Simulation summary

crystal	space group	theory	remark	excess enthalpy over a mechanical mixture of R3 Na3WO3F3 and R3 Li3WO3F3 [meV per atom]
WLiNa2O3F3	R3	LDA	doubtful: the cell and its end members may not have kept one structure	10.55